{"compound": "substitutional Nb on the Hf site in an a-HfO₂/a-SiO₂ stack between TiN(001) electrodes with an excess of 1.7 O per nm²", "system": "2.6 Å off the electrode's outermost plane at interface 1 (with a-HfO₂), site: 1 N + 6 O, 8.6×10¹³ per cm²", "method": "HSE06 hybrid DFT", "remark": "one site in one model; only its sign was checked against measurements", "electron Schottky barrier shift (positive if the effective work function rises) [eV]": 0.01}